DFT results

crystal; space group; system; theory; remark; result
ZrTi7N4 (zirconium titanium nitride); #38; uniaxial [001] strain of -3%, laterally clamped; r²SCAN; -; "DOS within ~0.4 eV of E_F 0.461 states/eV per atom; ΔE vs. the undeformed cell 15.85 meV per atom; uniaxial stress (tension positive) -13.85 GPa"
NiO (nickel oxide); #129; -; LDA; -; DOS within ~0.4 eV of E_F 0.894 states/eV per atom
TaNbMo2C2 (tantalum niobium molybdenum carbide); #156; P3m1 ordered phase, 40% dissimilar pairs; r²SCAN; -; DOS within ~0.4 eV of E_F 0.350 states/eV per atom
NbW2MoTe8 (niobium tungsten molybdenum telluride); #156; P = 4 GPa; rev-vdW-DF2; -; DOS within ~0.4 eV of E_F 0.268 states/eV per atom
Ti5TaAl2C4 (titanium tantalum aluminum carbide); #156; -1.2% (0001) biaxial strain; r²SCAN; -; "DOS within ~0.4 eV of E_F 0.315 states/eV per atom; ΔE vs. the undeformed cell 4.983 meV per atom; average in-plane normal stress (+ tensile, − compressive) -5.058 GPa"
Ta2WMoS8 (tantalum tungsten molybdenum sulfide); #8; +2.4% (001) biaxial strain; r2SCAN+D3(BJ); -; "DOS within ~0.4 eV of E_F 0.369 states/eV per atom; ΔE vs. the undeformed cell 8.339 meV per atom; average in-plane normal stress (+ tensile, − compressive) 2.809 GPa"
Ti4Co7Ge3Si3; R3m; at 4 GPa; vdW-DF-cx; -; DOS within ~0.4 eV of E_F 0.718 states/eV per atom
Hf2Ta3NbC6; Pm; -; r²SCAN; -; DOS within ~0.4 eV of E_F 0.264 states/eV per atom
Y2In3GaN6 (yttrium indium gallium nitride); #25; P = 4 GPa; PBE+D2; -; DOS within ~0.4 eV of E_F 0.043 states/eV per atom
Ta2MoC3 (tantalum molybdenum carbide); #12; +1.5% [001] uniaxial strain; r²SCAN; -; "DOS within ~0.4 eV of E_F 0.388 states/eV per atom; ΔE vs. the undeformed cell 3.520 meV per atom; uniaxial stress (tension positive) 6.999 GPa"
Mg-Al-Bi compound Mg10AlBi; #5; -; PBE; doubtful: the k-mesh, or the interpolation on it, may be too coarse; DOS within ~0.4 eV of E_F 0.439 states/eV per atom
Pb2Si4CGe5; #156; P = 6 GPa; r2SCAN+rVV10; -; DOS within ~0.4 eV of E_F 0.335 states/eV per atom